LiY6Ni2 intermetallic in Immm by DFT-r2SCAN -> volume per atom 25.7 Å^3/atom
Ti3O3N2 in Cmcm by evGW0 -> computed energy gap 3.05 eV
Tm2Zn17 intermetallic in R-3m, (21-31) surface by DFT-r2SCAN -> γ_surf 1.30 J/m^2
MgBe2Se3 in Cmc21 by DFT-r2SCAN -> bulk elastic modulus 68 GPa
BaZn2O3 in Pna21, (110) surface by DFT-r2SCAN -> γ_surf 0.72 J/m^2
ScMo intermetallic in Pm-3m by DFT-PBEsol -> crystal density 6.69 g/cc, decomposition energy ΔEd (compound minus competing phases) 396 meV per atom, electronic density of states at the Fermi level N(EF) 1.84 per eV per atom
SrGa4 in I4/mmm by DFT-r2SCAN -> bulk elastic modulus 58 GPa
Sc3Fe7B2 in R-3m by r2SCAN, from the optical spectrum -> free-carrier plasma energy 2.80 eV
Sc2Pt in Pnma by DFT-r2SCAN -> vF (rms) 1.91 10⁵ m/s, a-axis plasma frequency 1.62 eV, ωp,b 2.50 eV, Drude plasma frequency for E ∥ c 2.22 eV
ZnGa2GeN4(110) in Pmn21 by DFT-r2SCAN -> E_vac − E_VBM 5.91 eV
K3B5O8(OH)2 in C2 by r2SCANh (remark: without LO-TO splitting) -> highest Γ-point phonon frequency 3786 cm-1
CFC-13 (CClF3) in Cmc21 by HSE06+D3 -> computed smallest direct gap 8.51 eV, crystal density 1.97 g/cc, decomposition energy ΔEd (compound minus competing phases) 25 meV per atom
scandium titanium oxide Sc2Ti2O7 in C2/m by Meep, on r2SCAN with the gap of HSE06 -> flat-lens zone efficiency η under 365 nm illumination 64.5 %
indium selenide InSe3 in P1 by a photodiode's simulation (drift-diffusion, with HSE06's gap and carriers and r2SCAN+rVV10's spectrum) -> bandwidth-efficiency product (BEP) 0.00 GHz, quantum efficiency under 980 nm illumination 0.00 %
half-Heusler MgCuBi by Meep, on r2SCAN -> extinction ratio of the wire grid at 193 nm 9.0 dB, TM transmittance of the wire-grid polarizer at 193 nm 27 %
SrCa3Ni intermetallic in P-1 by DFT-r2SCAN -> crystal density 2.44 g/cc, decomposition energy ΔEd (compound minus competing phases) 44 meV per atom, cohesion energy 2.55 eV per atom, electronic density of states at the Fermi level N(EF) 0.77 per eV per atom